r2SCAN with spin–orbit coupling run on CrAl₂S₄ (space group Imma) finished: m_orb(Cr) for M ∥ b = -0.009 μB
r2SCAN+rVV10 with HSE06 band edges run on Cu(111)/BeF₂(101̄0) contact (remark: this method failed a lab check: a barrier's change between two metals on one substrate) finished: electron Schottky barrier = 4.01 eV, hole Schottky barrier = 7.05 eV